r2SCAN meta-GGA run on antiperovskite La3SnC finished: calculated Eg = 0.0 eV
HSE06 hybrid DFT run on TlNbO4 in P2/c, monoclinic finished: calculated Eg = 3.6 eV